DFT results

F interstitial in an amorphous In-Ga mixed oxide (In:Ga = 1:2 by moles of metal) by HISS (remark: a learned potential made the glass; not checked against measurements; a lower hop is often missed; one hop doesn't show how mobile it is) -> site-to-site standard deviation of the lowest single-hop migration barrier of F in charge state -1 0.42 eV
individual Si atom on the (100) surface of Fe by RPBE -> nearest-neighbour distance to Fe at the saddle point for the most facile hop 2.20 Å, saddle-point height over the outermost atom of the clean surface, lowest-energy hopping path 0.93 Å, Bader charge in the transition state (TS) of the easiest hop -0.11 e, size of the adatom's Hirshfeld spin moment at the activated state of the easiest hop 0.16 μB
antipolar o-ZrO2 (Pbca) with 12.5% Sc cation substitution compensated by 3.12% vacancies on the O sublattice, clamped to the polar phase's (111) plane at +2% biaxial strain, in its own lowest orientation, one quasi-random Zr28Sc4O62 cell by LDA (remark: not checked against measurements) -> E_rel (reference: monoclinic film) -21.1 meV per formula unit
reaction Ru(Me-amd)2(CO)2* → Ru(Me-amd)(CO)2* + Me-amd* on Al-terminated RuAl(100) precovered with 13.6 H per nm², 1.61 nm² cell, Me-amd: N,N'-dimethylacetamidinate by rev-vdW-DF2 (remark: this method missed its lab check on clean surfaces' barriers; the barrier may be far too high, as the path may not begin at the reactant's lowest pose; any barrier to entering the layer is left out; DFT didn't follow the whole path) -> transition-state energy referenced to the vapour-phase reactant -2.35 eV
Al3Ir [P63/mmc], free-standing 0.43 nm thick (11-20) film, 2 atomic layers by PBEsol on rescaled r2SCAN geometries (remark: this method missed its lab check on elements' work functions) -> work function 4.62 eV
Si2N2O [#36], C-O pair (C(N)–O(N)), charge +1, spin 1/2, about C1 symmetry, nucleus: C with 3 Si at 1.79 to 1.82 Å, part of the defect and with the most spin by PBEsol on HSE06 geometries -> ¹³C Fermi contact term a 48.9 MHz, anisotropic ¹³C HFC A_aniso (A∥ = A_iso + 2A_aniso) 61.5 MHz, site spin magnetisation (Voronoi-cell integration) 0.727 electrons
α-cristobalite SiO2(101) surface with 4.9 single silanol groups per nm², band of the O-H stretch of hydrogen-bonded OH bonded to Hf and Si (one mode per cell) at the reacting site before the step O-HfBr3* + NH3 → O-HfBr2(NH2)* + HBr (earlier: HfBr4 binds at O-H and loses Br as HBr), 1.6 nm² cell by PBEsol (remark: not checked against measurements) -> infrared band strength per cell for out-of-plane polarisation 5.7 km/mol
missing oxygen atom in amorphous In-La oxide with an In-to-La atomic ratio of 5:1 by HSE06 (relaxed in HSE06) (remark: a learned potential made the glass; probably too shallow; leaves out levels buried in the valence band; some of its traps are shallow in r2SCAN, and may ionise in a larger cell) -> scatter (standard deviation) over sites of the occupied Kohn-Sham defect level, q = 0 0.37 eV